Computed values

Within PBE+D2, the (001) surface of B27 TiSi (film thickness 7.5 Å) is found to have a D(E) averaged from about 0.2 eV below to about 0.2 eV above E$_F$ of 1.072 states/eV per atom.
Within PBEsol, the (010) surface of Fe5Ni [Cmmm] (5.9 Å film) is found to have a D(E) averaged from about 0.2 eV below to about 0.2 eV above E$_F$ of 0.974 states/eV per atom, a spin polarization ratio near the Fermi energy of -31.80 % and a largest single-site spin moment (m$_{max}$) of 2.724 Bohr magnetons.
The (001) surface of K2NiF4-type CrSr$_2$O$_4$ (film thickness 19.1 Å) was studied in WC, where its D(E) averaged from about 0.2 eV below to about 0.2 eV above E$_F$ equals 0.413 states/eV per atom, its spin polarization ratio near the Fermi energy equals 96.48 % and its largest single-site spin moment (m$_{max}$) equals 1.684 Bohr magnetons.
The (100) surface of Mo$_4$Nb$_3$ [C2/m] (film thickness 10.1 Å) was studied in PBE, where its D(E) averaged from about 0.2 eV below to about 0.2 eV above E$_F$ equals 1.032 states/eV per atom.
The (11$\bar{2}$0) surface of AuScSi [P$\bar{6}$m2] (film thickness 6.3 Å) was studied in PBEsol, where its D(E) averaged from about 0.2 eV below to about 0.2 eV above E$_F$ equals 0.533 states/eV per atom.
Within PBEsol, the (110) surface of MoC [F$\bar{4}$3m] (film thickness 14.8 Å) is found to have a D(E) averaged from about 0.2 eV below to about 0.2 eV above E$_F$ of 0.603 states/eV per atom.
Within PBE, the (11-20) surface of rhombohedral Bi [R-3m] (11.5 Å film) (remark: doubtful) is found to have a D(E) averaged from about 0.2 eV below to about 0.2 eV above E$_F$ of 0.117 states/eV per atom.
PbSi$_3$C$_3$Sn [R3m] was studied in rev-vdW-DF2, where its D(E) averaged from about 0.2 eV below to about 0.2 eV above E$_F$ equals 0.218 states/eV per atom.
Within vdW-DF-cx, the (001) surface of ordered Hf$_{0.5}$Zr$_{0.5}$N [I4$_1$/amd] (film thickness 9.0 Å) is found to have a D(E) averaged from about 0.2 eV below to about 0.2 eV above E$_F$ of 0.356 states/eV per atom.
Within r2SCAN, the (10$\bar{1}$0) surface of W$_2$Ta [P$\bar{3}$m1] (film thickness 7.9 Å) is found to have a D(E) averaged from about 0.2 eV below to about 0.2 eV above E$_F$ of 0.912 states/eV per atom.
Within optB86b-vdW, Mo [Im$\bar{3}$m] is found to have a D(E) averaged from about 0.2 eV below to about 0.2 eV above E$_F$ of 0.640 states/eV per atom and an average electron speed at the Fermi level of 7.811 10⁵ m/s.
The (11$\bar{2}$0) surface of AuPtBa$_2$As$_2$ [P$\bar{6}$m2] (film thickness 4.4 Å) was studied in PBEsol, where its D(E) averaged from about 0.2 eV below to about 0.2 eV above E$_F$ equals 0.381 states/eV per atom.
The (11$\bar{2}$0) surface of gray antimony (Sb) (film thickness 8.8 Å) was studied in PBE (remark: doubtful), where its D(E) averaged from about 0.2 eV below to about 0.2 eV above E$_F$ equals 0.195 states/eV per atom.
Within PW91, the (001) surface of rock salt TiN (film thickness 8.5 Å) is found to have a D(E) averaged from about 0.2 eV below to about 0.2 eV above E$_F$ of 0.574 states/eV per atom.
Within PBE, NiAs-type CuSn is found to have a D(E) averaged from about 0.2 eV below to about 0.2 eV above E$_F$ of 0.331 states/eV per atom and an average electron speed at the Fermi level of 11.11 10⁵ m/s.
The (110) surface of Re$_2$Ta [I4/mmm] (film thickness 8.9 Å) was studied in PBEsol, where its D(E) averaged from about 0.2 eV below to about 0.2 eV above E$_F$ equals 0.814 states/eV per atom.
Within LDA, a (001) film of Au (about 10 Å thick, with Fe for the outermost Au) is found to have a D(E) averaged from about 0.2 eV below to about 0.2 eV above E$_F$ of 1.276 states/eV per atom, a spin polarization ratio near the Fermi energy of -76.40 % and a largest single-site spin moment (m$_{max}$) of 3.114 Bohr magnetons.
The (10$\bar{1}$1) surface of In$_2$Ag [P$\bar{3}$m1] (film thickness 5.4 Å) was studied in PBE, where its D(E) averaged from about 0.2 eV below to about 0.2 eV above E$_F$ equals 0.521 states/eV per atom.
The (100) surface of VMoCo2Si2 [Pmn21] (5.3 Å film) was studied in PBEsol, where its D(E) averaged from about 0.2 eV below to about 0.2 eV above E$_F$ equals 1.211 states/eV per atom.
The (110) surface of CuNi [Pm$\bar{3}$m] (film thickness 4.0 Å) was studied in PBE, where its D(E) averaged from about 0.2 eV below to about 0.2 eV above E$_F$ equals 1.559 states/eV per atom, its spin polarization ratio near the Fermi energy equals -73.94 % and its largest single-site spin moment (m$_{max}$) equals 0.483 Bohr magnetons.
Within PBE, the (001) surface of C49 TiSi$_2$ [Cmcm] (film thickness 8.9 Å) is found to have a D(E) averaged from about 0.2 eV below to about 0.2 eV above E$_F$ of 0.363 states/eV per atom.
A (010) film of CuCoSi$_2$ (approximately 11 Å thick, indexed in the ordered unit cell, with Ag on the outermost Cu sites) was studied in rev-vdW-DF2, where its D(E) averaged from about 0.2 eV below to about 0.2 eV above E$_F$ equals 0.457 states/eV per atom.
Within PBE, BiZnHgBr [P3m1] is found to have a D(E) averaged from about 0.2 eV below to about 0.2 eV above E$_F$ of 0.195 states/eV per atom.
Within LDA (VWN), a sheet of NbSTe [R3m] (1 layer) is found to have a D(E) averaged from about 0.2 eV below to about 0.2 eV above E$_F$ of 1.138 states/eV per atom.
The (001) surface of TiAu2 [I4/mmm] (16.9 Å film) was studied in WC, where its D(E) averaged from about 0.2 eV below to about 0.2 eV above E$_F$ equals 0.918 states/eV per atom, its spin polarization ratio near the Fermi energy equals 17.68 % and its largest single-site spin moment (m$_{max}$) equals 0.322 Bohr magnetons.
A sheet of ordered Zr$_{0.5}$Ti$_{0.5}$Se$_2$ [P2/m] (2-layer stack) was studied in vdW-DF-cx (remark: doubtful), where its D(E) averaged from about 0.2 eV below to about 0.2 eV above E$_F$ equals 0.145 states/eV per atom.
The (10$\bar{1}$0) surface of α-Hf (film thickness 16.4 Å) was studied in PBEsol, where its D(E) averaged from about 0.2 eV below to about 0.2 eV above E$_F$ equals 1.051 states/eV per atom.
Within LDA, Ba$_2$N [R$\bar{3}$m] is found to have a D(E) averaged from about 0.2 eV below to about 0.2 eV above E$_F$ of 0.656 states/eV per atom and an average electron speed at the Fermi level of 3.046 10⁵ m/s.
Within AM05, WC-type NbN is found to have a D(E) averaged from about 0.2 eV below to about 0.2 eV above E$_F$ of 0.118 states/eV per atom.
A sheet of SbNbSe4 [P2/m] (1 layer) was studied in LDA, where its D(E) averaged from about 0.2 eV below to about 0.2 eV above E$_F$ equals 0.216 states/eV per atom.
Within LDA, the (100) surface of V$_3$B$_2$ [P4/mbm] (film thickness 8.6 Å) is found to have a D(E) averaged from about 0.2 eV below to about 0.2 eV above E$_F$ of 0.711 states/eV per atom.
Within r2SCAN, the (110) surface of AlCu$_2$Ni [F$\bar{4}$3m] (film thickness 4.0 Å) is found to have a D(E) averaged from about 0.2 eV below to about 0.2 eV above E$_F$ of 0.480 states/eV per atom.